Mo adatom (single) on Mo(110), top layer Mo_3Al in composition by r2SCAN+rVV10 (remark: the added element's arrangement is assumed) -> minimum adatom–Mo distance in the ground-state adsorption geometry 2.39 Å, adatom z coordinate at its ground-state site, with the clean surface's topmost atom at z = 0 1.61 Å, Bader charge at the most stable site -0.31 e, adatom local spin magnetic moment, magnitude, by Hirshfeld analysis at the energetically most favourable site 0.00 Bohr magnetons